{"formula": "ZnGa2GeN4", "sg": "I-4", "xc": "r2SCAN", "formation enthalpy [eV per atom]": -0.48}